Simulation summary

t-HfO₂(100) surface, 5.4 Å film | HSE03 | ionization potential (IP): 5.36 eV
AlIn₂NAs₂(100) surface (Imm2, no. 44), 3.8 Å film | r2SCAN meta-GGA | theoretical band gap: 0.99 eV
SnGe₃(112̄0) surface (R3m, no. 160), 6.3 Å film, hydrogen-capped | SevenNet-l3i5 (machine-learned potential) | surface energy referenced to the bulk and molecular H₂: 0.536 J/m2
ZnMg₂O₃(100) surface (P2₁/m, no. 11), 10.2 Å film | MACE-MPA-0 (machine-learned potential) | specific surface energy: 2.08 J/m2
hcp Hf, neutral B in an interstitial position, 36-atom cell, from the pure elements | DFT (PBE) | energy of formation: -0.55 eV
Si5C (I-4m2), neutral Si vacancy (site 2 of 3), 54-atom cell | r2SCAN meta-GGA | average outward breathing displacement of the defect's nearest neighbours: -0.311 Å | maximum atomic displacement in the host lattice: 0.468 Å
Al₃P₂As (Cm, no. 8) | DFT (PBE) (remark: doubtful) | conduction-band effective mass: 0.32 m_e
Chevrel-phase Mo₆BaS₈, neutral vacancy on the Mo sublattice, 30-atom cell, from the pure elements | BLYP (remark: doubtful: it includes the strain energy of another functional's geometry) | energy of formation: 1.71 eV
CeNi2GaAs (I4mm) | DFT (PBEsol) | lattice parameter along the a axis: 4.067 Å | cell parameter along the c axis: 9.697 Å | density: 8.326 g/cc | average nearest-neighbor distance ⟨dNN⟩: 2.498 Å | shortest interatomic contact: 2.337 Å
MoTaV₂C₄ (C2/m, no. 12) | PET-OMAD-S (machine-learned potential) | Hill shear modulus: 159.3 GPa | E_VRH: 404.7 GPa | Poisson's ratio νH in the Hill approximation: 0.270 | longitudinal sound velocity vl (polycrystalline): 7.440 km/s | transverse elastic wave velocity in the polycrystal: 4.174 km/s | Debye temperature from elastic wave velocities: 648.7 K
Na3I2Cl (C2/c) | DFT (PBEsol) | density: 3.390 g/cc | average nearest-neighbor distance ⟨dNN⟩: 2.967 Å | lattice parameter along the a axis: 7.575 Å | unit-cell parameter b: 13.09 Å | cell parameter along the c axis: 7.496 Å | β (conventional cell): 109.2 degrees
Mg₂SeS (P4/mmm, no. 123) | DFT (PBE) | mean high-frequency relative permittivity: 5.935